compound; symmetry; functional; remark; top optical phonon [cm⁻¹]
CuNiCo2; P3m1; r2SCAN; without LO-TO splitting; 317